Ca atom inserted into amorphous Al2O3, charge +2, mean over cells by DFT-r2SCAN (remark: a learned potential made the glass) => QTAIM charge of Ca at the transition state of migration 1.53 e, total spin magnetic moment at the top of the migration barrier 0 μ_B, nearest-neighbor distance of Ca at the transition state of migration 2.12 Å, strain energy of the glass at the transition state of migration 4.61 eV
O vacancy in amorphous In–Ga–Zn–O with a cation ratio In:Ga:Zn of 10:1:1, 177-atom sample no. 2 by HSE06 (relaxed in HSE06) (remark: a learned potential made the glass; not checked against measurements; the RPA puts such levels lower in energy) => E_CBM − ε(+2/0), each charge state in its own ground-state site -0.65 eV
α-cristobalite SiO2(101) surface with 4.9 single silanol groups per nm², C atom (in C12H34N4Zr; bonded to 3 H and C; C-C 1.53 Å; one of 3 alike) of reacted Zr(NEtMe)4 (turned into C12H34N4Zr (with H2 from the slab, on O)), coverage 0.61 per nm² by HSE06 ΔSCF on r²SCAN+rVV10 geometries (remark: its lab check passed, but had no case like this; other products may be lower) => C 1s core ionization energy (relative to the vacuum level of the surface with no adsorbate, calibrated using one experimental peak) 291.10 eV
gas-phase ion-pair dissociation e⁻ + Si2H6 → Si2H5⁺ + H⁻ + e⁻ by B2GP-PLYP-D3(BJ)//ωB97X-D3(BJ) (remark: not checked against measurements) => thermochemical threshold at 0 K 10.73 eV
initially bare TiN(100) in which 5.6 N per nm² have been substituted by O, removal of one surface atom as NO(g), 0.71 nm² cell by rev-vdW-DF2//r²SCAN+rVV10 (remark: not checked against measurements; an upper bound; r2SCAN+rVV10's magnetism here may be an artefact) => minimum removal energy over the sites sampled, any ligands coming from the surface 10.56 eV
beta-Si3N4 (P63/m), interstitial Mn by DFT-HSE06 => nearest-neighbour Mn–N distance, charge state 0 2.48 Å, nearest-neighbour Mn–Si distance, charge state -2 2.33 Å, nearest-neighbour Mn–Si distance, charge state -3 2.36 Å
the aqueous oxidation of the Si-C bond of Si(OH)3-CH2SiH3 (a cluster model of SiC or SiCO) by H2O2, 3 further explicit waters, etchant at 1 mol/L, multistep oxidation by ωB97M-V/SMD//B3LYP-D4 (remark: this method missed its lab check; in ωB97M-V/SMD it lies below a neighboring minimum, so is no barrier from that side) => Gibbs free energy of the first transition state (Si-O bond formation and 2 H transfers) relative to the separated reactants at 25 °C 94.7 kJ mol⁻¹
gaseous ethylamine (EtNH2), C atom (bonded to 3 H and C), isolated molecule by r²SCAN+rVV10 => C–H bond length 1.09 Å, r(C-C) 1.52 Å